First-principles data

Q: What does r2SCAN+rVV10 give for zinc blende GaN with Zn on 8.33% of the cation sites and Ge on 8.33% of the cation sites (stress-free, one quasi-random Ga40Zn4Ge4N48 cell)?
A: The effective coordination number of N is 3.9 and the average bond length of N is 1.941 Å.

Q: What does r2SCAN+rVV10 give for NaCl-type AlN with 16.7% Li and 16.7% Ta substitution on the cation sublattice (cell and ions relaxed to zero stress, single Al32Li8Ta8N48 SQS cell)?
A: The effective coordination number of N is 5.7 and the average bond length of N is 2.054 Å.

Q: What does r2SCAN+rVV10 give for NaCl-type AlN with 25% Zn and 25% Ge substitution on the cation sublattice (cell and ions relaxed to zero stress, single Al24Zn12Ge12N48 SQS cell)?
A: The effective coordination number of N is 5.7 and the average bond length of N is 2.055 Å.

Task: estimate the r2SCAN+rVV10 result for NaCl-type AlN with 8.33% Sr and 8.33% Ti substitution on the cation sublattice (cell and ions relaxed to zero stress, single Al40Sr4Ti4N48 SQS cell).
Answer: effective coordination number of N 5.3 and average bond length of N 2.045 Å

Q: What does r2SCAN+rVV10 give for NaCl-type AlN with 4.17% Zn and 4.17% Ge substitution on the cation sublattice (cell and ions relaxed to zero stress, single Al44Zn2Ge2N48 SQS cell)?
A: The effective coordination number of N is 5.9 and the average bond length of N is 2.024 Å.

Q: What does r2SCAN+rVV10 give for zb-GaN:Mg,Sn with Mg on 12.5% and Sn on 12.5% of cation sites (cell and ions relaxed to zero stress, single Ga36Mg6Sn6N48 SQS cell)?
A: The effective coordination number of N is 3.9 and the average bond length of N is 1.974 Å.

Q: What does r2SCAN+rVV10 give for Zn-Ti co-doped h-BN-like AlN (8.33% Zn, 8.33% Ti of cation sites), constrained to be planar (ε_xx = ε_yy = -1% referred to the wurtzite phase's (0001) plane, one SQS realization, Al40Zn4Ti4N48)?
A: The effective coordination number of N is 3.4 and the average bond length of N is 1.817 Å.

Task: estimate the r2SCAN+rVV10 result for layered hexagonal (held flat) AlN with Ca on 16.7% of the cation sites and Ti on 16.7% of the cation sites (clamped to the wurtzite phase's (0001) plane at +3% biaxial strain, one quasi-random Al32Ca8Ti8N48 cell).
Answer: effective coordination number of N 3.8 and average bond length of N 1.945 Å